First-principles data

* tetragonal GeSi2 (I-4m2): PBEsol elastic constant C33 144.2 GPa, elastic constant C44 71.29 GPa, Poisson's ratio (Hill average) 0.220, Vickers hardness (empirical estimate) 8.898 GPa, longitudinal speed of sound in a polycrystal 6.925 km/s, transverse speed of sound in a polycrystal 4.150 km/s
* triclinic Hf2Zr4Ga3O3 (P1): HISS calculated band gap 0.0 eV
* CaF2-type NiSi2, +1.5% biaxial strain in the (110) plane: LDA density of states within about 0.2 eV of the Fermi level 0.302 states/eV per atom, mean Fermi velocity 6.659 10⁵ m/s, energy relative to the unstrained cell 4.516 meV/atom, mean in-plane stress, positive in tension 3.689 GPa
* rhombohedral LiRhSe2 (R3m): PBEsol (remark: without LO-TO splitting) highest zone-center phonon 394 cm-1
* rhombohedral CdAl4As4S (R3m): AM05 electron effective mass 0.13 m_e
* cubic AgCuAl6 (Fm-3m): PBEsol bulk modulus 96 GPa
* tetragonal Ti3Co2Cu (P4/mmm): rMS-RPBEl calculated band gap 0.0 eV
* trigonal HfZr4Se10 (P-3m1), +3% uniaxial strain along [11-20]: PBE0-1/3 calculated smallest direct gap 2.697 eV
* hexagonal SrLiBi (P63/mmc): MACE-MPA-0+D3(BJ) (machine-learned potential) formation energy -0.9 eV/atom
* RuRh2 (Immm): PBEsol formation energy 0.0 eV/atom
* monoclinic Ta2CdCl6 (C2/m): rVV10 density 5.262 g/cm³, mean distance to the nearest neighbour 2.546 Å, lattice constant a 13.30 Å, lattice constant b 3.220 Å, lattice constant c 10.13 Å, β of the conventional cell 91.12 °
* monoclinic Mg3Zn3GeSe8 (C2/m): r²SCAN mean distance from the Se site to its first shell of neighbours 2.675 Å